Calculated properties

crystal  space group  functional  K<sub>0</sub> [GPa]  experiment
Ca<sub>2</sub>CuAl<sub>7</sub>  P-4m2, tetragonal  r2SCAN  65  -
LaAuS2  Pbcm  r2SCAN  54  -
WPt  Pmma, orthorhombic  r2SCAN  322  -
cotunnite-type CaF<sub>2</sub>  -  r2SCAN  85  bulk modulus 74.5 GPa (PbCl2 type)